DFT results

Formula	Space group	Case	Method	V/N [A^3/atom]
Sn2GeSi5	Pmm2, #25	-	DFT (r2SCAN)	23.7
Ga4P3As	P3m1	+1% biaxial strain in the (11-20) plane	SCAN+rVV10	21.0
LaMnCo2	R-3m	-	DFT (r2SCAN)	19.7
BaO	P63/mmc, #194	-	DFT (LDA)	23.4
MgMoRh2	P4/mmm, #123	-	PET-OMat-S (machine-learned potential)	15.0
RbAgSe	P63/mmc, #194	-	DFT (r2SCAN)	29.7
Ca2AuGa3	Cm	-2.4% uniaxial strain along [001]	DFT (r2SCAN)	20.8
Ag2SiS3	Cmc21, #36	-	DFT-PBEsol	20.5
AgZn2GaO4	I-42m, #121	-	DFT-PBEsol	12.5
HfRhCuSi2	I-4m2, #119	-	PET-OMat-S (machine-learned potential)	14.7
TiNbP2	P-3m1	-	optB88-vdW	16.1
CaMg3Ge8	R-3m, #166	-	vdW-DF2	24.3